{"formula": "Ta-Pt compound TaPt", "sg": "#123", "case": "(101) surface, d_slab = 9.2 Å", "xc": "MGGAC", "density of states N(E) averaged over approximately E_F ± 0.2 eV [states/eV per atom]": 0.750}
{"formula": "Ba-Ag compound Ba₃Ag₅", "sg": "#63", "xc": "DFT (PBEsol)", "B_0 [GPa]": 34}
{"formula": "LiGe₂As₃", "sg": "#44", "xc": "r2SCAN meta-GGA", "Debye temperature from elastic constants [K]": 281.5}
{"formula": "BaFeNiP₂ (barium iron nickel phosphide)", "sg": "#44", "case": "K at the Ba position, 1 out of 6", "xc": "PBEsol+DMFT", "highest long-lived on-site d-electron moment in the paramagnetic (PM) phase [μB]": 0.639, "maximum short-time (τ = 0) d-shell moment [μB]": 1.828}